a Ce2NCl3(011) slab (space group Ibam) (Ce-terminated, with Cl beneath, from the bulk band edges) was studied in r2SCAN+U, where its ionization energy equals 3.64 eV.
Within r2SCAN+rVV10, a NdSBr(010) slab (space group P21/c) (S-terminated, with Br beneath, from the bulk band edges) (remark: 4f levels left out) is found to have an ionization energy of 6.86 eV.
Within HSE06, a CsCuBr3(001) slab (space group C2221) (Br-terminated, with Cu beneath, from the bulk band edges) is found to have an ionization energy of 7.72 eV.
a Na2RuO3(111) slab (space group C2/c) (O-terminated, with O beneath, from the bulk band edges) was studied in r2SCAN, where its ionization energy equals 3.41 eV.
Within HSE06, an In2AsP(001) slab (space group P-4m2) (terminated by half a layer of In, with As beneath, from the bulk band edges) is found to have an ionization energy of 4.91 eV.
The (11-23) surface of huntite-type YGa3(BO3)4 (space group R32) (ending in O over 2 O, from the bulk band edges) was studied in HSE06, where its ionization energy equals 8.39 eV.
The (101) surface of MgBeTe2 (space group I-42d) (ending in half a plane of Te over Be, from the bulk band edges) was studied in HSE06, where its ionization energy equals 6.66 eV.
Within r2SCAN+rVV10, the (001) surface of BaAs2 (space group Pc) (ending in Ba over BaAs, from the bulk band edges) is found to have an ionization energy of 3.28 eV.
Within HSE06, a Zr3O3N2(010) slab (space group Cm) (Zr3O3N2-terminated, with Zr3O3N2 beneath, from the bulk band edges) is found to have an ionization energy of 5.82 eV.
an Ag2CdSnSe2S2(112) slab (space group Fmm2) (Ag2CdSnSe2S2-terminated, with Ag2CdSnSe2S2 beneath, from the bulk band edges) was studied in HSE06, where its ionization energy equals 6.15 eV.
an InGaVF6(0001) slab (space group P312) (terminated by half a layer of In, with 3 F beneath, from the bulk band edges) was studied in HSE06, where its ionization energy equals 4.90 eV.
a hexagonal PuH3(0001) slab (space group P63/mmc) (H-terminated, with PuH beneath, from the bulk band edges) was studied in HSE06, where its ionization energy equals 5.19 eV.
a BaLa2CoS5(001) slab (space group I4/mcm) (terminated by half a layer of S, with BaCo beneath, from the bulk band edges) was studied in HSE06, where its ionization energy equals 6.82 eV.
Within r2SCAN+U, a WSi2O6(100) slab (space group C2/c) (O-terminated, with W beneath, from the bulk band edges) is found to have an ionization energy of 5.64 eV.
Within r2SCAN+U, a Ba2CrO4(011) slab (space group P21/c) (O-terminated, with O and Ba beneath, from the bulk band edges) is found to have an ionization energy of 3.04 eV.
a SrBi2O4(0001) slab (space group R-3m) (BiO-terminated, with O beneath, from the bulk band edges) was studied in r2SCAN+rVV10, where its ionization energy equals 4.68 eV.
a La15GdO24(21-1) slab (space group C2) (terminated by 3 O, with 3 O and 6 O beneath, from the bulk band edges) was studied in HSE06, where its ionization energy equals 6.00 eV.
a BeSnSb2(101) slab (space group I-42d) (terminated by half a layer of Sb, with Sn beneath, from the bulk band edges) was studied in HSE06, where its ionization energy equals 4.56 eV.
The (110) surface of MgGa2V3O8 (space group C2/m) (ending in V over Ga, from the bulk band edges) was studied in r2SCAN, where its ionization energy equals 4.27 eV.
Within r2SCAN, a Cu2CdSiSe3S(010) slab (space group Cm) (Cu-terminated, with Se beneath, from the bulk band edges) is found to have an ionization energy of 5.42 eV.
Within HSE06, a C8H14N2O9Sr(110) slab (space group C2/c) (terminated by half a layer of O, with HN beneath, from the bulk band edges) is found to have an ionization energy of 7.41 eV.
The (0001) surface of Rb2NbF6 (space group P-3m1) (ending in Rb over 3 F, from the bulk band edges) was studied in r2SCAN, where its ionization energy equals 2.95 eV.
Within HSE06, a SrHf(AsO4)2(11-2) slab (space group C2/m) (O-terminated, with O and O beneath, from the bulk band edges) is found to have an ionization energy of 8.79 eV.
Within HSE06, a tetragonal CdP2(001) slab (Cd-terminated, with P beneath, from the bulk band edges) is found to have an ionization energy of 5.01 eV.